First-principles data

compound & space group & theory & result \\
\hline
La$_3$AsP$_2$ & #139 & r2SCAN+rVV10 & C11 135 GPa; C12 64.5 GPa; C13 27.3 GPa; C33 174 GPa; C44 35.1 GPa; C66 72.8 GPa \\
NiAsO$_2$ & #166 & r2SCAN+U & Ni 3d projected DOS at the Fermi level (states/eV per Ni atom) 0.081; As 4s projected DOS at the Fermi level (states/eV per As atom) 0.14; As 4p projected DOS at the Fermi level (states/eV per As atom) 0.21; O 2p projected DOS at the Fermi level (states/eV per O atom) 0.19 \\
Sr2MgIn8 & P4/mmm & r2SCAN & interband part of Im ε(ω) at a photon energy of 0.5 eV 133; interband part of Im ε(ω) at a photon energy of 0.75 eV 76; interband part of Im ε(ω) at a photon energy of 1 eV 56; interband part of Im ε(ω) at a photon energy of 1.25 eV 40; interband part of Im ε(ω) at a photon energy of 1.5 eV 26; interband part of Im ε(ω) at a photon energy of 2 eV 14 \\
LaFe$_9$Ge$_4$ & #140 & r2SCAN & theoretical VBM–CBM gap 0.00 eV \\
CaAsO$_3$ & #63 & r2SCAN & electronic density of states at the Fermi level N(E$_F$) 0.061 per eV per atom \\
Mn$_2$GeO$_4$ & #62 & r2SCAN+U & average Mn Bader charge 1.55 e; average Ge Bader charge 2.39 e; average O Bader charge -1.37 e \\
La4AsS3 & Pm-3m & r2SCAN+rVV10 & main component V$_{zz}$ of the EFG tensor at As 0.00 ×10²¹ V/m²; main component V$_{zz}$ of the EFG tensor at S 0.53 ×10²¹ V/m²; EFG asymmetry parameter η at the S site 0.00; magnitude of C$_Q$(S) 0.892 MHz; highest S NQR frequency 0.446 MHz \\
Tl$_2$GeO$_3$ & #36 & r2SCAN+rVV10 & in-plane electron effective mass 0.47 m0; electron DOS mass m$_{de}$ 0.40 m0; effective conduction band density of states (300 K) 6.4e+18 cm^-3; energy separation between the two lowest conduction bands 0.38 eV; valence-band hole effective mass 1.6 m0; in-plane effective mass of holes 1.8 m0 \\
YRhIn$_2$ & #63 & r2SCAN & G-modulus 31.2 GPa; modulus of elasticity in tension 84.5 GPa; Poisson's ratio ν 0.35; crystal density 8.08 g/cc; bulk modulus under hydrostatic loading 96.0 GPa; elastic anisotropy index Aᵁ 2.1 \\
Cs5NaBr6 & C2/m & r2SCAN+rVV10 & electron DOS mass m$_{de}$ 0.39 m0; effective conduction band density of states (300 K) 6.1e+18 cm^-3; energy separation between the two lowest conduction bands 1.19 eV; valence-band hole effective mass 5.6 m0; density-of-states mass m$_d$* for holes 15 m0; effective valence band density of states (300 K) 1.5e+21 cm^-3 \\
Ir2MnGa & P4/mmm & r2SCAN & main component V$_{zz}$ of the EFG tensor at Mn -1.59 ×10²¹ V/m²; EFG asymmetry parameter η at the Mn site 0.92; magnitude of C$_Q$(Mn) 12.7 MHz; highest Mn NQR frequency 3.39 MHz; main component V$_{zz}$ of the EFG tensor at Ga 2.24 ×10²¹ V/m²; EFG asymmetry parameter η at the Ga site 0.61 \\
Ag$_3$GeTe$_4$ & #121 & r2SCAN+rVV10 & number of electrons in occupied 4d states per Ag atom 9.8; DOS-weighted average of E − E$_F$ over occupied Ag 4d states -4.11 eV; number of electrons in occupied 4s states per Ge atom 1.4; DOS-weighted average of E − E$_F$ over occupied Ge 4s states -9.39 eV; number of electrons in occupied 4p states per Ge atom 2.4; number of electrons in occupied 5s states per Te atom 1.8 \\